## solute Tl in host Cu (T = 230 °C, −1.5 GPa applied)
GGA-PBEsol results
remark: positive pressure is hydrostatic tension
vacancy–solute binding energy: 0.418 eV
solute relaxation volume Ω_rel: 11.5 Å3